Calculations on a free-standing ZrO₂ slab (parent phase: polar orthorhombic Pca21, orientation: (011), cation layers: 8) (polar axis c, with 1 × (NH2⁻ added on the positive face and H⁺ added on the negative face) per 38 Å² cell) with r2SCAN+rVV10 (remark: the same calculation in HSE06 missed its lab check; sensitive to the arrangement of H; the k-mesh can miss a band edge) yield a bulk-based ionization potential (IP) of the positive polar face of 6.97 eV and a bulk-based ionization potential (IP) of the negative polar face of 6.12 eV.
With one-shot HSE06 on r2SCAN+rVV10 orbitals and geometries, we obtain for a freestanding (1̄11)-oriented monoclinic Hf₀.₅Zr₀.₅O₂ (P21/c) thin film with a thickness of 5 cation layers (Hf and Zr in alternate planes, bare) (remark: not checked against measurements; the k-mesh can miss a band edge) an average ionization potential of the two surfaces of 7.58 eV, a depth of the conduction band minimum below the vacuum level, averaged over both faces of 2.40 eV and a calculated energy band gap (counting any surface states) of 5.2 eV.
With HSE06 on r2SCAN+rVV10 geometries, we obtain for a free-standing HfO₂ slab (parent phase: polar orthorhombic Pca21, orientation: (001), cation layers: 6) (polar axis c, with 2 × (F⁻ added on the positive face and O replaced by F on the negative face) per 26 Å² cell, faces named by its polarization as cut) (remark: not checked against measurements; the film left that phase as it relaxed, and what it became depends on the search; the k-mesh can miss a band edge) an ionization potential of the positively poled surface of 8.31 eV, an ionisation energy at the polarisation's negative face of 8.31 eV, an E_vac − E_CBM at the positive polar face of 2.66 eV, an electron affinity (negative polarization face) of 2.66 eV and a calculated energy band gap (counting any surface states) of 5.7 eV.